Simulation summary

## zirconium carbide Zr$_6$C$_5$ [C2/m, No. 12], lattice fixed to that of Ti$_6$C$_5$
r²SCAN results
intrinsic resistivity at 300 K: 12 uOhm cm

## ZrNi5As [P4/mmm], on the lattice of ZrPd5As
GGA-PBEsol results
intrinsic resistivity at 300 K: 62 uOhm cm

## palladium boride Pd$_2$B [C2/m, No. 12]
GGA-PBEsol results
intrinsic resistivity at 300 K: 15 uOhm cm

## Mg$_3$AuCu$_2$ intermetallic [P$\bar{3}$m1, No. 164]
GGA-PBEsol results
intrinsic resistivity at 300 K: 6 uOhm cm